crystal	system	functional	remark	result
amorphous InGaZnO4	O atom (neighbours Zn at 2.02 Å (which has 4 O), Zn at 2.04 Å (4 O), In at 2.06 Å (5 O), In at 2.16 Å (6 O)), defect-free, quenched sample 4, 1 eV broadening, energy scale calibrated to ZnO's measured peak	LAK with a full core hole on r²SCAN geometries	not checked against measurements; a learned potential made the glass	peak cross-section of the O K-edge absorption (1st of 3 peaks) 0.98 Mb; peak cross-section of the O K-edge absorption (2nd of 3 peaks) 0.79 Mb; peak cross-section of the O K-edge absorption (3rd of 3 peaks) 0.68 Mb
a-In–Ga–Zn–O with cation ratio In:Ga:Zn = 1:2:1	O atom (neighbours Ga at 1.80 Å (which has 4 O), Ga at 1.87 Å (4 O), Ga at 1.91 Å (5 O)), defect-free, melt-quenched sample 1, broadened by 1 eV, energy scale aligned to the experimental peak of ZnO	LAK with a full core hole on r²SCAN geometries	not checked against measurements; a learned potential made the glass	peak cross-section of the O K-edge absorption (1st of 2 peaks) 1.36 Mb; peak cross-section of the O K-edge absorption (2nd of 2 peaks) 0.61 Mb
amorphous In-Ga-Zn oxide (In:Ga:Zn = 5:1:3)	O atom (neighbours Zn at 2.06 Å (which has 5 O), In at 2.09 Å (5 O), In at 2.12 Å (6 O), In at 2.46 Å (5 O)), defect-free, quenched sample 3, 1 eV broadening, energy scale calibrated to ZnO's measured peak	LAK with a full core hole on r²SCAN geometries	not checked against measurements; a learned potential made the glass	peak cross-section of the O K-edge absorption (1st of 2 peaks) 0.92 Mb; peak cross-section of the O K-edge absorption (2nd of 2 peaks) 0.74 Mb
a-In–Ga–Zn–O with cation ratio In:Ga:Zn = 1:1:4	O atom (neighbours Zn at 1.95 Å (which has 5 O), Zn at 2.02 Å (4 O), Zn at 2.05 Å (4 O), In at 2.09 Å (5 O)), defect-free, melt-quenched sample 3, broadened by 1 eV, energy scale aligned to the experimental peak of ZnO	r²SCAN with half a core hole	not checked against measurements; a learned potential made the glass	peak cross-section of the O K-edge absorption (1st of 3 peaks) 1.21 Mb; peak cross-section of the O K-edge absorption (2nd of 3 peaks) 0.91 Mb; peak cross-section of the O K-edge absorption (3rd of 3 peaks) 0.69 Mb
a-In–Ga–Zn–O with cation ratio In:Ga:Zn = 3:1:1	O atom (neighbours In at 2.09 Å (which has 5 O), In at 2.11 Å (6 O), In at 2.14 Å (6 O)), defect-free, melt-quenched sample 4, broadened by 1 eV, energy scale aligned to the experimental peak of ZnO	r²SCAN with half a core hole	not checked against measurements; a learned potential made the glass	peak cross-section of the O K-edge absorption (1st of 2 peaks) 1.01 Mb; peak cross-section of the O K-edge absorption (2nd of 2 peaks) 1.10 Mb
amorphous In2O3	O atom (neighbours In at 2.16 Å (which has 5 O), In at 2.16 Å (5 O), In at 2.17 Å (5 O), In at 2.24 Å (7 O)), defect-free, quenched sample 1, rearranged to a lower form, 1 eV broadening, energy scale calibrated to ZnO's measured peak	r²SCAN with a full core hole	not checked against measurements; a learned potential made the glass	peak cross-section of the O K-edge absorption (1st of 3 peaks) 1.25 Mb; peak cross-section of the O K-edge absorption (2nd of 3 peaks) 0.72 Mb; peak cross-section of the O K-edge absorption (3rd of 3 peaks) 0.37 Mb
amorphous In-Ga-Zn oxide (In:Ga:Zn = 5:1:6)	O atom (neighbours In at 2.09 Å (which has 5 O), In at 2.18 Å (6 O), In at 2.21 Å (5 O), Zn at 2.25 Å (4 O)), defect-free, quenched sample 3, rearranged to a lower form, 1 eV broadening, energy scale calibrated to ZnO's measured peak	r²SCAN with half a core hole	not checked against measurements; a learned potential made the glass	peak cross-section of the O K-edge absorption (1st of 2 peaks) 1.22 Mb; peak cross-section of the O K-edge absorption (2nd of 2 peaks) 0.82 Mb
a-In–Ga–Zn–O with cation ratio In:Ga:Zn = 1:3:2	O atom (neighbours Ga at 1.82 Å (which has 4 O), Ga at 1.83 Å (4 O), Zn at 2.11 Å (4 O)), defect-free, melt-quenched sample 2, broadened by 1 eV, energy scale aligned to the experimental peak of ZnO	r²SCAN with half a core hole	not checked against measurements; a learned potential made the glass	peak cross-section of the O K-edge absorption (1st of 5 peaks) 1.07 Mb; peak cross-section of the O K-edge absorption (2nd of 5 peaks) 1.05 Mb; peak cross-section of the O K-edge absorption (3rd of 5 peaks) 0.87 Mb; peak cross-section of the O K-edge absorption (4th of 5 peaks) 0.69 Mb; peak cross-section of the O K-edge absorption (5th of 5 peaks) 0.47 Mb
amorphous In-Ga oxide (In:Ga = 1:1)	O atom (neighbours In at 2.09 Å (which has 6 O), In at 2.10 Å (6 O), In at 2.13 Å (5 O)), defect-free, quenched sample 3, 1 eV broadening, energy scale calibrated to ZnO's measured peak	r²SCAN with a full core hole	not checked against measurements; a learned potential made the glass	peak cross-section of the O K-edge absorption (1st of 3 peaks) 1.19 Mb; peak cross-section of the O K-edge absorption (2nd of 3 peaks) 0.86 Mb; peak cross-section of the O K-edge absorption (3rd of 3 peaks) 0.50 Mb
a-In–Ga–Zn–O with cation ratio In:Ga:Zn = 2:1:2	O atom (neighbours In at 2.03 Å (which has 4 O), In at 2.12 Å (5 O), In at 2.25 Å (5 O), In at 2.30 Å (6 O); 1.85 Å from the defect) at an O vacancy (charge +2; the missing O was bonded to 2 In and 1 Zn; nearest metals In at 2.3 Å, In at 2.4 Å, Zn at 2.8 Å, In at 2.8 Å and In at 3.1 Å), spectrum broadened by 1 eV, photon energies calibrated using the experimental ZnO peak	LAK with a full core hole on r²SCAN geometries	not checked against measurements; a learned potential made the glass	peak cross-section of the O K-edge absorption (1st of 3 peaks) 1.30 Mb; peak cross-section of the O K-edge absorption (2nd of 3 peaks) 0.50 Mb; peak cross-section of the O K-edge absorption (3rd of 3 peaks) 0.56 Mb
amorphous Ga2O3	O atom (neighbours Ga at 1.82 Å (which has 5 O), Ga at 1.91 Å (5 O), Ga at 2.20 Å (6 O)), defect-free quenched model 4 in its rearranged, lower-energy state, convolved with a 1 eV broadening function, energy axis calibrated on the observed ZnO peak	r²SCAN with a full core hole	not checked against measurements; a learned potential made the glass	peak cross-section of the O K-edge absorption (1st of 2 peaks) 1.32 Mb; peak cross-section of the O K-edge absorption (2nd of 2 peaks) 0.60 Mb
a-In–Ga–Zn–O with cation ratio In:Ga:Zn = 10:1:1	O atom (neighbours In at 2.09 Å (which has 5 O), In at 2.16 Å (6 O), In at 2.19 Å (6 O), In at 2.38 Å (5 O)), defect-free, melt-quenched sample 4, broadened by 1 eV, energy scale aligned to the experimental peak of ZnO	LAK with a full core hole on r²SCAN geometries	not checked against measurements; a learned potential made the glass	peak cross-section of the O K-edge absorption (1st of 2 peaks) 1.46 Mb; peak cross-section of the O K-edge absorption (2nd of 2 peaks) 0.62 Mb
a-In–Ga–Zn–O with cation ratio In:Ga:Zn = 1:1:2	O atom (of a hydroxyl; neighbours Zn at 1.98 Å (which has 4 O), In at 2.19 Å (5 O), In at 2.53 Å (6 O); H at 0.970 Å; 0.97 Å from the defect) at interstitial H (charge +1; as a hydroxyl; nearest metals Zn at 2.3 Å, In at 2.6 Å, In at 2.8 Å, Ga at 2.8 Å and Zn at 3.3 Å), spectrum broadened by 1 eV, photon energies calibrated using the experimental ZnO peak	LAK with a full core hole on r²SCAN geometries	not checked against measurements; a learned potential made the glass	peak cross-section of the O K-edge absorption (1st of 3 peaks) 1.61 Mb; peak cross-section of the O K-edge absorption (2nd of 3 peaks) 0.74 Mb; peak cross-section of the O K-edge absorption (3rd of 3 peaks) 0.51 Mb
amorphous In-Zn-O with In:Zn = 1:1	O atom (neighbours Zn at 2.01 Å (which has 4 O), In at 2.07 Å (4 O), In at 2.20 Å (6 O); 2.69 Å from the defect) at an O vacancy (charge +2; the missing O was bonded to 2 In and 2 Zn; nearest metals Zn at 2.1 Å, In at 2.3 Å, In at 2.5 Å, Zn at 3.0 Å and Zn at 3.1 Å), spectrum broadened by 1 eV, photon energies calibrated using the experimental ZnO peak	r²SCAN with a full core hole	not checked against measurements; a learned potential made the glass	peak cross-section of the O K-edge absorption (1st of 4 peaks) 0.92 Mb; peak cross-section of the O K-edge absorption (2nd of 4 peaks) 0.77 Mb; peak cross-section of the O K-edge absorption (3rd of 4 peaks) 0.76 Mb; peak cross-section of the O K-edge absorption (4th of 4 peaks) 0.37 Mb
amorphous In-Ga-Zn oxide (In:Ga:Zn = 4:1:1)	O atom (neighbours In at 2.09 Å (which has 4 O), Zn at 2.22 Å (5 O), In at 2.22 Å (5 O), In at 2.28 Å (6 O)), defect-free, quenched sample 4, 1 eV broadening, energy scale calibrated to ZnO's measured peak	r²SCAN with a full core hole	not checked against measurements; a learned potential made the glass	peak cross-section of the O K-edge absorption (1st of 2 peaks) 1.21 Mb; peak cross-section of the O K-edge absorption (2nd of 2 peaks) 0.33 Mb
a-In–Ga–Zn–O with cation ratio In:Ga:Zn = 3:1:2	O atom (neighbours Ga at 1.84 Å (which has 4 O), Zn at 1.94 Å (4 O), In at 2.13 Å (6 O)), defect-free, melt-quenched sample 2, broadened by 1 eV, energy scale aligned to the experimental peak of ZnO	r²SCAN with half a core hole	not checked against measurements; a learned potential made the glass	peak cross-section of the O K-edge absorption (1st of 3 peaks) 1.13 Mb; peak cross-section of the O K-edge absorption (2nd of 3 peaks) 1.03 Mb; peak cross-section of the O K-edge absorption (3rd of 3 peaks) 0.81 Mb
amorphous In-Zn-O with In:Zn = 1:3	O atom (of a hydroxyl; neighbours Zn at 2.05 Å (which has 4 O), Zn at 2.06 Å (4 O), Zn at 2.08 Å (5 O); H at 0.985 Å; 0.98 Å from the defect) at interstitial H (charge +1; as a hydroxyl; nearest metals Zn at 2.5 Å, Zn at 2.5 Å, Zn at 2.6 Å, Zn at 2.6 Å and Zn at 2.6 Å), spectrum broadened by 1 eV, photon energies calibrated using the experimental ZnO peak	r²SCAN with half a core hole	not checked against measurements; a learned potential made the glass; includes a lasting rearrangement of the glass	peak cross-section of the O K-edge absorption (1st of 3 peaks) 1.03 Mb; peak cross-section of the O K-edge absorption (2nd of 3 peaks) 1.60 Mb; peak cross-section of the O K-edge absorption (3rd of 3 peaks) 0.72 Mb
amorphous In-Ga oxide (In:Ga = 3:1)	O atom (neighbours In at 2.07 Å (which has 6 O), In at 2.07 Å (5 O), In at 2.11 Å (6 O)), defect-free, quenched sample 4, 1 eV broadening, energy scale calibrated to ZnO's measured peak	LAK with a full core hole on r²SCAN geometries	not checked against measurements; a learned potential made the glass	peak cross-section of the O K-edge absorption (1st of 2 peaks) 1.04 Mb; peak cross-section of the O K-edge absorption (2nd of 2 peaks) 0.71 Mb
a-In–Ga–Zn–O with cation ratio In:Ga:Zn = 2:1:1	O atom (neighbours In at 2.08 Å (which has 5 O), In at 2.11 Å (6 O), In at 2.14 Å (5 O)), defect-free, melt-quenched sample 1, broadened by 1 eV, energy scale aligned to the experimental peak of ZnO	r²SCAN with a full core hole	not checked against measurements; a learned potential made the glass	peak cross-section of the O K-edge absorption (1st of 2 peaks) 1.21 Mb; peak cross-section of the O K-edge absorption (2nd of 2 peaks) 0.56 Mb
amorphous In-Ga-Zn oxide (In:Ga:Zn = 1:3:6)	O atom (neighbours Ga at 1.92 Å (which has 4 O), Zn at 1.99 Å (4 O), Zn at 2.01 Å (4 O), Zn at 2.07 Å (4 O); 2.55 Å from the defect) at an O vacancy (charge +2; the missing O was bonded to 4 Zn; nearest metals Zn at 2.2 Å, Zn at 2.3 Å, Zn at 2.5 Å, Zn at 2.6 Å and Zn at 2.7 Å), 1 eV broadening, energy scale calibrated to ZnO's measured peak	r²SCAN with half a core hole	not checked against measurements; a learned potential made the glass	peak cross-section of the O K-edge absorption (1st of 3 peaks) 1.30 Mb; peak cross-section of the O K-edge absorption (2nd of 3 peaks) 1.02 Mb; peak cross-section of the O K-edge absorption (3rd of 3 peaks) 0.59 Mb